First-principles data

crystal	symmetry	system	functional	remark	⁹¹Zr anisotropic hyperfine coupling constant b (A∥ = a + 2b) [MHz]
HfZrO<sub>4</sub>	#7	vacancy-Y pair (Va<sub>O</sub>–Y<sub>Hf</sub>), polar orthorhombic phase, Hf and Zr in alternate (001) planes, charge 0, spin 1/2, on the O site with 2 Hf and 1 Zr at a mean 2.11 Å, about C1 symmetry, nucleus: Zr with 6 O at 2.03 to 2.22 Å, with the most spin	DD-PBE0 on HSE06 geometries	the isotropic part lacks core polarization	-12.9
m-ZrO<sub>2</sub>	-	Sc-Sc pair (Sc<sub>Zr</sub>–Sc<sub>Zr</sub>), charge -1, spin 1/2, about C1 symmetry, nucleus: Zr with 7 O at 2.05 to 2.24 Å, 2.24 Å from the atom with the most spin	DD-PBE0 on HSE06 geometries	this charge is never the stable one; the isotropic part lacks core polarization	0.50